DFT results

crystal & symmetry & system & method & remark & surface energy per unit area [J/m²] \\
\hline
triclinic Ca16 Fe1 O32 Si7 & P1, No. 1 & (111) surface & r2SCAN & - & 0.93 \\
Ta3Nb8SbO28F4 & Cmmm & (011) surface & r2SCAN & perhaps lowered by a distortion & 2.02 \\
cubic Mg1 O1 Y3 & Pm$\bar{3}$m, No. 221 & (111) surface & r2SCAN & - & 1.12 \\
triclinic Ga31 O48 Y1 & P1, No. 1 & (1$\bar{1}$1) surface & r2SCAN & - & 1.37 \\
monoclinic P1 Sb31 Si16 Zn16 & C2, No. 5 & (310) surface & r2SCAN & may be polar & 0.70 \\
triclinic As31 Be8 Cd8 P1 Si16 & P1, No. 1 & (1$\bar{1}$1) surface & r2SCAN & - & 0.74 \\
tetragonal Ag2 Be1 S4 Sn1 & I$\bar{4}$2m, No. 121 & (001) surface & r2SCAN & - & 0.53 \\
Pd4Se & P-421c & (210) surface & r2SCAN & - & 1.18 \\
NaBi3O4Br2 & Cmcm & (010) surface & r2SCAN & - & 0.30 \\
monoclinic C3 Si1 V6 & P2$_1$/m, No. 11 & (20$\bar{1}$) surface & r2SCAN & - & 2.32 \\
A15 Nb$_3$Te & - & (321) surface & LDA & - & 2.07 \\
D024 ThPd$_3$ & - & (10$\bar{1}$1) surface & r2SCAN & - & 1.50 \\